We ran r²SCAN+rVV10 on P4/nmm PbClF(001) on P3121 Te(10-10) and found that its work of separation per unit area is 0.220 J/m^2, its shortest interatomic distance across the interface is 3.38 Å and its dipole-induced potential shift at the interface is 0.120 eV.